alpha-gallium(III) nitride, pair made of a B atom occupying a Ga lattice site and a Mn atom occupying a Ga lattice site, q = 0, point group C1 by PBEsol at r2SCAN's lattice -> average B–N bond length over 4 bonds to the defect B 1.652 Å